Simulation summary

Task: estimate the PET-OMAD-S (machine-learned potential) result for orthorhombic MgHgBeS3 [Imm2].
Answer: Voigt–Reuss–Hill shear modulus 22.22 GPa, aggregate Young's modulus Y (VRH) 60.07 GPa, VRH Poisson's ratio 0.352, longitudinal wave speed c_L in a polycrystal 4.637 km/s, transverse elastic wave velocity in the polycrystal 2.217 km/s and Debye temperature Θ_D from the average sound velocity 272.5 K

Q: What does vdW-DF-cx give for rhombohedral RbLi2SbBr6 [R-3]?
A: The Voigt–Reuss–Hill shear modulus is 8.03 GPa, the aggregate Young's modulus Y (VRH) is 20.72 GPa, the elastic stiffness coefficient c11 is 33.85 GPa, the elastic stiffness coefficient c12 is 12.31 GPa and the elastic stiffness coefficient c13 is 9.40 GPa.

Task: estimate the PET-MAD-S 1.6 (machine-learned potential) result for rhombohedral Mg2Sc2Pt3 [R-3m].
Answer: Voigt–Reuss–Hill shear modulus 41.39 GPa, aggregate Young's modulus Y (VRH) 108.8 GPa, elastic stiffness coefficient c11 163.6 GPa, elastic stiffness coefficient c12 75.05 GPa, elastic stiffness coefficient c13 63.35 GPa and elastic stiffness coefficient c33 149.8 GPa

Q: What does PET-OMat-S (machine-learned potential) give for cubic LaAu4Sb [F-43m]?
A: The Voigt–Reuss–Hill shear modulus is 7.32 GPa, the aggregate Young's modulus Y (VRH) is 21.42 GPa, the elastic stiffness coefficient c11 is 100.7 GPa, the elastic stiffness coefficient c12 is 92.43 GPa, the elastic stiffness coefficient c44 is 10.74 GPa and the VRH Poisson's ratio is 0.463.

Task: estimate the rVV10 result for monoclinic MgGe2I6 [C2/m].
Answer: Voigt–Reuss–Hill shear modulus 9.57 GPa, aggregate Young's modulus Y (VRH) 24.63 GPa and VRH Poisson's ratio 0.288

Q: What does PET-OMat-S+D3(BJ) (machine-learned potential) give for tetragonal CsRbNa2Se2 [P4mm]?
A: The Voigt–Reuss–Hill shear modulus is 10.23 GPa, the aggregate Young's modulus Y (VRH) is 26.29 GPa, the elastic stiffness coefficient c11 is 36.36 GPa, the elastic stiffness coefficient c12 is 8.60 GPa, the elastic stiffness coefficient c13 is 15.71 GPa and the elastic stiffness coefficient c33 is 30.78 GPa.

Q: What does PET-OMat-S (machine-learned potential) give for tetragonal Sr2K2NiO2Se2 [I4/mmm]?
A: The Voigt–Reuss–Hill shear modulus is 25.64 GPa, the aggregate Young's modulus Y (VRH) is 65.39 GPa, the elastic stiffness coefficient c11 is 83.32 GPa, the elastic stiffness coefficient c12 is 53.73 GPa, the elastic stiffness coefficient c13 is 18.74 GPa and the elastic stiffness coefficient c33 is 90.55 GPa.

Q: What does rev-vdW-DF2 give for rhombohedral Ba2SrCaBi2Br2 [R3m]?
A: The Voigt–Reuss–Hill shear modulus is 11.42 GPa, the aggregate Young's modulus Y (VRH) is 29.87 GPa, the Γ-point frequency of the computational cell's topmost phonon branch is 149.2 cm⁻¹, the alloy formation enthalpy from the R-3m parent compounds BaCaBiBr and BaSrBiBr is 5.494 meV atom⁻¹, the VRH Poisson's ratio is 0.308 and the longitudinal wave speed c_L in a polycrystal is 2.916 km/s.

Q: What does DFT-PBEsol give for trigonal In3AlAs2Sb2 [P3m1]?
A: The Voigt–Reuss–Hill shear modulus is 22.47 GPa, the aggregate Young's modulus Y (VRH) is 58.67 GPa, the elastic stiffness coefficient c11 is 80.41 GPa, the elastic stiffness coefficient c12 is 37.74 GPa, the elastic stiffness coefficient c13 is 28.47 GPa and the elastic stiffness coefficient c33 is 102.3 GPa.

Q: What does PET-MAD-S 1.6+D3(BJ) (machine-learned potential) give for Cd2AsAt [I-42d]?
A: The Voigt–Reuss–Hill shear modulus is 7.40 GPa, the aggregate Young's modulus Y (VRH) is 20.63 GPa, the elastic stiffness coefficient c11 is 36.27 GPa, the elastic stiffness coefficient c12 is 29.51 GPa, the elastic stiffness coefficient c13 is 29.94 GPa and the elastic stiffness coefficient c33 is 45.39 GPa.

Task: estimate the PET-OMat-S (machine-learned potential) result for TiNb2CN2 [Amm2].
Answer: Voigt–Reuss–Hill shear modulus 165.9 GPa, aggregate Young's modulus Y (VRH) 411.7 GPa, VRH Poisson's ratio 0.241, longitudinal wave speed c_L in a polycrystal 8.364 km/s, transverse elastic wave velocity in the polycrystal 4.886 km/s and Debye temperature Θ_D from the average sound velocity 727.6 K

Task: estimate the SG4 result for hexagonal BaBi [P-6m2].
Answer: Voigt–Reuss–Hill shear modulus 13.25 GPa, aggregate Young's modulus Y (VRH) 34.38 GPa, elastic stiffness coefficient c11 44.11 GPa, elastic stiffness coefficient c12 28.00 GPa, elastic stiffness coefficient c13 13.88 GPa and elastic stiffness coefficient c33 54.83 GPa